Simulation summary

1. gas-phase reaction BMe2(tBu) → BHMe2 + Me2C=CH2: transition-state theory on ωB97M-V//PBE0-D3(BJ) (remark: not checked against measurements) log10 of the high-pressure rate constant in s⁻¹ (200 °C) -3.5, log10 of the high-pressure rate constant in s⁻¹ (300 °C) -0.8, log10 of the high-pressure rate constant in s⁻¹ (400 °C) 1.1
2. monoclinic hafnium(IV) oxide, missing O atom, charge -2, spin 1, on the O site with 4 Hf at a mean 2.20 Å, about C1 symmetry, nucleus: O with 4 Hf at 2.12 to 2.25 Å, 2.25 Å from the atom with the most spin: r2SCAN on HSE06 geometries (remark: the ground state is unsure; in a test radical the isotropic part was over 25% off the all-electron value) isotropic ¹⁷O hyperfine coupling a -9.30 MHz, axial ¹⁷O hyperfine coupling b (A∥ = a + 2b) -2.44 MHz
3. H3PO4-aided reaction of Si(NHSiH3)(OH)2-NHSiH3 (SiN cluster model) with liquid water to break the Si-N bond, extra explicit waters: 3, etchant: 1 M, mechanism: associative: ωB97M-V/SMD//B3LYP-D4 (remark: this method missed its lab check; in ωB97M-V/SMD it lies below a neighboring minimum, so is no barrier from that side) Gibbs energy of the second transition state relative to the separated reactants (H transfer, 25 °C) 27.8 kJ/mol
4. asymmetric 48.2° grain boundary (5 -7 1)/(-1 -1 1) (Σ15) in fcc Ir: r2SCAN + Landauer transport (remark: this method missed its lab check) specific resistance 0.601 fΩ m², mean electron reflection probability (incident from the (5 -7 1) grain) 55.6 %, mean electron reflection probability (incident from the (-1 -1 1) grain) 52.5 %, Landauer conductance per area 0.8989 ×10¹⁵ S/m²
5. gaseous RuI3, 10 Pa in N2 diluent (100 Pa): unimolecular rate theory on PBE0-D3(BJ) (remark: the same calculation in ωB97M-V missed its lab check on main-group rates; spin-orbit coupling is treated only roughly) log10 of an upper bound on the total one-step unimolecular decomposition rate in s⁻¹ (100 °C) -9.9, log10 of an upper bound on the total one-step unimolecular decomposition rate in s⁻¹ (200 °C) -5.5, log10 of an upper bound on the total one-step unimolecular decomposition rate in s⁻¹ (300 °C) -2.7, log10 of an upper bound on the total one-step unimolecular decomposition rate in s⁻¹ (400 °C) -0.8, temperature at which an upper bound on the total one-step unimolecular decomposition rate reaches 0.01 s⁻¹ 335 °C
6. O vacancy with 2 added H atoms near the amorphous HfO2/amorphous InGa3Zn2O8 interface, z = 2.5 Å into amorphous InGa3Zn2O8, with z = 0 at interface 1: HISS (remark: one site in one model; includes a wider rearrangement of the stack; a lower structure may be missing; the passivant doesn't stay bonded at the defect; not checked against measurements) binding energy (positive if bound) relative to 2 free H atoms (Fermi level at the VBM of amorphous InGa3Zn2O8) 12.67 eV, binding energy (positive if bound) relative to 2 free H atoms (Fermi level at mid-gap of amorphous InGa3Zn2O8) 8.86 eV
7. one nitrogen atom introduced into the amorphous WN structure, averaged over supercells, no ZPE correction: RPBE on rescaled r2SCAN geometries (remark: not checked against measurements; a cell of the glass isn't fully settled; a learned potential made the glass) solution energy at the most stable site (per atom, from N2 gas) -0.08 eV
8. amorphous TiO2 with 4.1 OH per nm², reaction O-H* + Ru(EtCp)(dmpd) → O-Ru(EtCp)* + Hdmpd (Ru(EtCp)(dmpd) = (2,4-dimethylpentadienyl)(ethylcyclopentadienyl)ruthenium), 1.46 nm² cell, gas at 10 Pa: transition-state theory on rev-vdW-DF2//r2SCAN+rVV10 (remark: not checked against measurements; one patch of a glass that a learned potential made) Arrhenius activation energy of desorption of the gaseous product (250 °C) 1.65 eV, log10 of the rate constant of desorption of the gaseous product in s⁻¹ (250 °C) 4.5
9. bare NiAl(110), N atom (bonded to 2 C and Zr, and to Al of the surface; one of 2 alike) of intact adsorbed Zr(NMe2)4, coverage 1.08 per nm²: RPBE ΔSCF on r2SCAN+rVV10 geometries (remark: its lab check passed, but had no case like this) core-level N 1s binding energy (from the Fermi level, calibrated to one measured line) 398.12 eV
10. YMgAg [P-62m], r2SCAN structure: LAK mean Fermi velocity 4.60 ×10⁵ m/s
11. MoN(0001)/w-Ga0.67Sc0.33N(0001)/MoN(0001) junction in short circuit with Mo termination of both electrodes, 8 cation planes thick, ordered alloy with zigzag chains of the rarer cation, NiAs-type MoN strained to fit the film, single domain: LDA on r2SCAN+rVV10 geometries (remark: not checked against measurements; an interface reacted) out-of-plane electric field in the film (negative if it opposes the polarization) -0.1 MV/cm
12. H-terminated Ge(100)-(2×1) (one H per dimer atom), band of the Ge-Si stretch of Si bonded to three C and Ge (mixed with the motion of the slab's own bonds; one mode per cell) at the reacting site after the step Ge-H* + SiMe3(NMe2) → Ge-SiMe3* + HNMe2, supercell cross-section 1.3 nm²: rev-vdW-DF2 (remark: the product may have lower forms) mean length of the stretching bonds 2.419 Å
13. wet-chemical oxidation by aqueous HO2⁻ of the Si-H bond in SiH3-H, with 3 extra water molecules treated explicitly, 1 mol L⁻¹ etchant, oxidation via a multistep mechanism: r2SCAN-D4/SMD//B3LYP-D4 (remark: this method missed its lab check; the change with temperature is unreliable) log10 of the Eyring rate per bond in s⁻¹ (80 °C, 1 mol/L of etchant) 6.3
14. Si(111), H-capped at every top Si atom, with F in place of 7.8 H per nm², removal of one surface atom as SiF(g), 1.15 nm^2 surface supercell: r2SCAN+rVV10 (remark: not checked against measurements; an upper bound) removal energy (at the easiest site found, with any ligands taken from the surface) 6.09 eV
15. perovskite SrTiO3 with 1 Ti replaced by Ce in a supercell of 4 formula units, stress-free, space group P1, pseudocubic axes a ≤ b ≤ c: r2SCAN+rVV10 (remark: not checked against measurements; omits the quantum motion that keeps real SrTiO3 non-polar; includes local shifts around the defects) mean polar displacement of Ti along a 0.075 Å, mean polar displacement of Ti along b 0.070 Å, mean polar displacement of Ti along c 0.147 Å
16. gas-phase ion-pair formation e⁻ + CNMe → CH2NC⁺ + H⁻ + e⁻, parent molecule: methyl isocyanide: r2SCAN-D4//ωB97X-D3(BJ) (remark: not checked against measurements) thermochemical threshold energy at 0 K 12.74 eV
17. α-cristobalite SiO2(101) with 4.9 F per nm², ligand transfer F* + Al(CH3)3 → CH3* + AlF(CH3)2, which hands CH3 to a top Si atom (originally bonded to 3 O and 1 F), 1.63 nm² cell: RPBE//r2SCAN+rVV10 (remark: r2SCAN+rVV10 missed its lab check on barriers; a higher saddle may lie on the way) activation barrier (from the adsorbed state) 0.79 eV, transition-state energy (relative to the separated reactants) 0.96 eV, reverse barrier (from the adsorbed products) 1.48 eV, overall barrier (largest rise from any state to a later one, desorption included) 0.96 eV
18. gas-phase dissociative ionization e⁻ + Ta(SiMe3)Cl4 → Ta(SiMe3)Cl3 + Cl⁺ + 2 e⁻: B2GP-PLYP-D3(BJ)//ωB97X-D3(BJ) (remark: not checked against measurements) thermochemical threshold energy at 0 K 16.90 eV
19. clean Pt(111) surface, reaction MoCp2H2 → C10H11Mo* + H* (by C-H scission; MoCp2H2 = bis(cyclopentadienyl)dihydridomolybdenum), supercell area 1.07 nm², p_gas = 10 Pa: transition-state theory on r2SCAN+rVV10 (remark: this method missed its lab check on sticking probabilities; its electronic state is in doubt; the adsorbed molecule has a nearly broken bond; with estimated vibrations) Arrhenius activation energy of the reaction from the adsorbed state (250 °C) 0.80 eV, log10 of the prefactor of the reaction from the adsorbed state in s⁻¹ (250 °C) 13.7, log10 of the rate constant of the reaction from the adsorbed state in s⁻¹ (250 °C) 6.0
20. CaMg2 [P63/mmc], r2SCAN structure: LAK + Boltzmann transport with a constant mean free path (remark: the same calculation in r2SCAN missed its lab check) apparent carrier density from the size of the mean Hall coefficient at 295 K 1.72 ×10²² cm⁻³, Hall mobility at 295 K per nm of mean free path 2.06 cm²/(V s)
21. H_i in a-In-Zn-O (In:Zn = 1:1): HSE06 hybrid DFT (remark: a learned potential made the glass; not checked against measurements; the RPA puts such levels lower in energy) standard deviation over samples of the transition level (+1/-1, between each charge's most stable site, counting only the hydride at -1) 0.13 eV
22. amorphous InGaZnO_x (In/Ga/Zn molar ratio 1/1/2), O atom (bonded to 1 Ga and 2 Zn; 3.86 Å from the defect) at an O vacancy holding two H (charge +2; as one H on metal and a hydroxyl; the missing O was bonded to 2 In and 2 Zn; nearest metals Zn at 1.8 Å, In at 2.1 Å, In at 2.4 Å, Zn at 3.0 Å and Ga at 3.4 Å): r2SCAN meta-GGA (remark: not checked against measurements; a learned potential made the glass; without the cell's charged background, about 0.2 eV higher per unit of positive charge; with the core hole its sign may differ) initial-state O 1s binding-energy shift (relative to its element's mean in the defect-free film) -0.29 eV, initial-state O 1s binding-energy shift (relative to the same atom without the defect) 0.12 eV
23. β-trisilicon tetranitride, complex formed by H at an interstitial site and a Ti substitutional on Si, q = -1: r2SCAN meta-GGA (remark: such values missed their lab check) initial-state N 1s binding-energy shift from the perfect crystal (mean over 2 atoms 1.8 Å from the defect's centre) -1.46 eV, initial-state N 1s binding-energy shift from the perfect crystal (one atom 2.4 Å from the defect's centre, the lower in value of 2 sorts there) -0.81 eV, initial-state N 1s binding-energy shift from the perfect crystal (one atom 2.4 Å from the defect's centre, the higher in value of 2 sorts there) -0.11 eV, initial-state N 1s binding-energy shift from the perfect crystal (one atom 2.6 Å from the defect's centre) -0.75 eV, initial-state N 1s binding-energy shift from the perfect crystal (one atom 2.7 Å from the defect's centre) -0.86 eV, initial-state N 1s binding-energy shift from the perfect crystal (mean over 2 atoms 2.9 Å from the defect's centre) -0.53 eV
24. β-ZrF4(100), reaction Zr* + 4 F* + 4 Sn(acac)2(g) → Zr vacancy + Zr(acac)4(g) + 4 SnF(acac)(g) at a top Zr atom (originally bonded to 6 F), 1.54 nm² cell: rev-vdW-DF2//r2SCAN+rVV10 (remark: r2SCAN+rVV10 missed its lab check on which materials etch) overall reaction energy per atom removed 1.96 eV
25. insertion reaction Zn(CH3)2 + SiF2 → Zn(SiF2CH3)(CH3) in the gas phase: r2SCAN-D4//ωB97X-D3(BJ) reaction enthalpy at 298 K -183.5 kJ/mol
26. bare TiN(100) surface, reaction Mo(NMe2)4 → C8H23MoN4* + H* (by C-H scission, on the surface's metal atoms; Mo(NMe2)4 = tetrakis(dimethylamido)molybdenum), supercell area 1.16 nm², p_gas = 10 Pa: transition-state theory on rev-vdW-DF2//r2SCAN+rVV10 (remark: this method missed its lab check on sticking probabilities; crowded by its periodic images; other bonds change too; the path was followed in a higher electronic state) log10 of the reverse rate constant in s⁻¹ (250 °C) 6.9
27. antipolar o-ZrO2 (Pbca) containing 6.25% Ga and 6.25% Sc on a cation basis plus compensating V_O on 3.12% of the O sublattice, cell and ions relaxed to zero stress, single Zr28Ga2Sc2O62 SQS cell: DFT-LDA (remark: not checked against measurements; the polar phase is strongly distorted) energy relative to the polar Pca21 phase -5.4 meV per formula unit
28. the gas-phase dissociation GaMe(nBu) → GaMe + nBu: r2SCAN-D4//ωB97X-D3(BJ) (remark: not checked against measurements) bond dissociation energy at 0 K 1.25 eV
29. regular Si-Si bond with added H near the interface of SiO2 on Si(001), z = 0.2 Å into amorphous SiO2, with z = 0 at interface 2: r2SCAN meta-GGA (remark: one site in one model; the passivant doesn't stay bonded at the defect; not checked against measurements) binding energy (positive if bound) relative to interstitial H 7.1 Å into the Si (Fermi level at the CBM of Si) 0.59 eV
30. clean NiSi(010) (Pnma setting, b the shortest axis), O atom (bonded to C, and to Si of the surface; accepting an H bond from O) of intact adsorbed acetylacetone (enol), θ = 0.89 nm⁻²: r2SCAN ΔSCF on r2SCAN+rVV10 geometries (remark: not checked against measurements; the thin slab distorts; the surface is metastable, as it has a lower form) core-level O 1s binding-energy shift (relative to O bonded to C in gaseous Hacac, after adding the adsorbate-free surface's work function) -0.10 eV, initial-state part of the O 1s shift (relative to O bonded to C in gaseous Hacac, after adding the adsorbate-free surface's work function) 2.32 eV, final-state (screening) part of the O 1s shift (relative to O bonded to C in gaseous Hacac, after adding the adsorbate-free surface's work function) -2.42 eV
31. beryllium- and zirconium-codoped wurtzite AlN, with 12.5% and 12.5% of cation sites occupied, respectively, cell and ions relaxed to zero stress, single Al36Be6Zr6N48 SQS cell: HSE06 hybrid DFT (remark: this method missed its lab check) computed band gap (counting any defect levels) 3.48 eV
32. gas-phase reaction Pt(CH3)2(cod) → Pt(cyclo[CH2CH2CHCHCH2CHCHCH])(CH3) + CH4, cod: 1,5-cyclooctadiene: r2SCAN-D4//PBE0-D3(BJ) (remark: not checked against measurements) reaction enthalpy at 298 K 104.4 kJ/mol